NaLuTi2O6 (Pmn21)
functional: AFQMC on the volume (with the RPA's size correction)
AFQMC atomic volume: 10.81 A^3/atom
relative change in cell volume on going from DFT to auxiliary-field QMC: 0.4 %

GaAl3N4 (Pm, No. 6)
functional: AFQMC on the volume (with the RPA's size correction and r2SCAN's curve)
AFQMC atomic volume: 10.75 A^3/atom
bulk modulus from auxiliary-field quantum Monte Carlo: 203 GPa